Calculated properties

We ran DFT (r2SCAN) on the (1 0 0) Cr3Si-type trimolybdenum silicide surface and found that its E_surf is 2.78 J m⁻².
When the (0 1 0) orthorhombic CaLaGe3 surface [Cmcm] is calculated with DFT (r2SCAN), the E_surf is 0.60 J m⁻².
When orthorhombic Mg7SiN6 [Ibam] is calculated with DFT (r2SCAN), the E_f is -0.97 eV/atom.
When the (1 1 0) CsCl-type TmIr surface is calculated with DFT (r2SCAN), the E_surf is 1.70 J m⁻².
When tetragonal Hg2CdSeS2 [I-4m2] is calculated with derived from HSE06, and from the study of doping limits (r2SCAN+rVV10, against HSE06's band edges), the separation of the n-type and p-type Fermi-level pinning energies is 1.35 eV.
We ran DFT (r2SCAN) on rhombohedral Mg2Ti5C3 [R-3m] and found that its net magnetization is 0.00 μB per atom.
When tetragonal Cu4Zn3Ga2 [P4/mmm] is calculated with r2SCAN+rVV10, the average surface energy γ_avg of the Wulff particle is 1.44 J m⁻², the fraction of the Wulff shape covered by the predominant {hkl} family is 38 %, the Wulff shape flatness is 1.065, the elongation of the Wulff shape is 1, the Wulff crystal sphericity is 0.93 and the 5 nm particle formation energy is 0.050 eV/atom.
When chalcopyrite BeGeAs2 (carriers: holes) is calculated with a model fitted to full electron-phonon transport (PBEsol, on bands fitted to HSE06's, with spin-orbit coupling), the peak directionally averaged thermoelectric power factor for holes, predicted by a model fit to full matrix elements is 34 μW/(cm K²).
We ran DFT (r2SCAN) on the (1 0 -1) monoclinic Ga16WTe8Se31 surface [Cm] (remark: may be polar) and found that its E_surf is 0.20 J m⁻².
We ran hybrid DFT (HSE06) on monoclinic TbAs3Se6 [P21/m] (remark: 4f levels left out) and found that its calculated E_gap is 0.91 eV.
We ran DFT (r2SCAN) on CaSnO3 [Cmcm] and found that its density is 5.64 g cm⁻³, its E_hull (compound itself excluded from the hull) is 32 meV per atom and its E_coh is 5.21 eV/atom. Experimentally, CaSnO3 (perovskite type, Pnma) has a density of 5.572 g/cm³ (X-ray cell volume).
When the (10-14) rhombohedral TlBO3 surface [R-3c] is calculated with band alignment in G0W0 (on r2SCAN's bands), the IP (G0W0, most stable surface) is 8.23 eV and the G0W0 electron affinity of the most stable surface is 5.63 eV.
When the (123) surface of NdNiRu [Imma] is calculated with DFT (r2SCAN), the E_vac − E_F is 3.16 eV.
When orthorhombic In5As3Se3 [Pmm2] is calculated with hybrid DFT (HSE06) (remark: or more), the largest principal hole effective mass (HSE06) is 50 mₑ.
When a neutral O vacancy in monoclinic ScGaO3 [C2/m] is calculated with DFT (r2SCAN), the net magnetic moment of the vacancy supercell relative to the pristine supercell is 0.00 μB.
When the (131) surface of MnFe6Co5 [Cmmm] is calculated with DFT (r2SCAN), the E_vac − E_F is 4.22 eV.
We ran DFT (r2SCAN) on NbO(AsO4) [P4/n] and found that its ε_elec from r2SCAN is 4.07.
We ran hybrid DFT (HSE06) on monoclinic Gd8Nb7O28(PO4) [C2] and found that its calculated E_gap is 5.38 eV.
We ran DFT (r2SCAN) on cubic La3Al [Pm-3m] and found that its cell volume per atom is 31.0 A^3/atom.
We ran DFT (r2SCAN) on the (131) surface of Hf3B3C [Cmcm] and found that its E_surf is 2.45 J m⁻².
We ran r2SCAN+rVV10 on Sm3TmO6 [Ia-3] (remark: 4f moments left out) and found that its net magnetization is 0.00 μB per atom.
We ran DFT (r2SCAN) on zincblende indium monophosphide and found that its ε_elec from r2SCAN is 9.72. Measurements on InP (F-43m) find an electronic permittivity of 9.61 (cubic).
When Ag2HgSiTe3Se [Cm] is calculated with hybrid DFT (HSE06), the N_v*K* for holes (HSE06) is 1.3, the minimum effective mass of holes over all directions at the HSE06 level is 0.15 mₑ, the largest principal hole effective mass (HSE06) is 1.07 mₑ, the smallest HSE06-calculated vertical energy distance from the hole band to the next band near the VB edge is 0.20 eV, the assured valence-band Fermi surface complexity factor N_v*K* from HSE06 is 1.3 and the assured m*_DOS,h (HSE06) is 0.35 mₑ.
We ran hybrid DFT (HSE06) on orthorhombic Sm3TaO7 [Cmcm] (remark: 4f levels left out) and found that its calculated E_gap is 5.16 eV.